- rhombohedral AlScN₂ in R3m, No. 160, biaxially strained by +1% in the (0001) plane: r2SCAN lattice parameter a 3.291 Å, c lattice constant 16.16 Å, crystallographic density D_x 3.284 g/cm3, nearest-neighbor distance averaged over all atoms 1.954 Å, shortest N–X distance (X in the first shell) 1.888 Å, longest N–neighbour distance in the first coordination sphere 2.141 Å